Calculated properties

crystal; space group; case; theory; lowest ω_opt(Γ) (< 0 if imaginary) [cm^-1]; average high-frequency dielectric constant; polarization-averaged long-wavelength refractive index; measured
2H-WSe2; P63/mmc; -0.5% biaxial strain in the (0001) plane; PBE+D3(BJ); 27.12; 13.07; 3.615; unstrained WSe2 (P63/mmc): refractive index = 4.5